First-principles data

When an O vacancy with added F near the interface of amorphous HfO2 on amorphous SiO2 (model 2) (1.0 Å into the amorphous HfO2 from interface 1) is calculated with HSE06 (remark: one site in one model; shallow levels aren't counted), the stable defect charge from VBM to CBM of amorphous HfO$_2$ is 1 e.